First-principles data

- α-BiFeO3, -1.5% uniaxial deformation along [0001], cell otherwise fixed: TM (remark: doubtful: the cell isn't fully relaxed) largest atomic spin magnetic moment 1.107 μ_B, E_strained − E_unstrained 97.28 meV atom⁻¹, stress along the uniaxial loading direction (positive for tension) 6.177 GPa; vs measured: unstrained BiFeO3 (R3c): ordered moment = 3.8 μB (for Fe, approximate)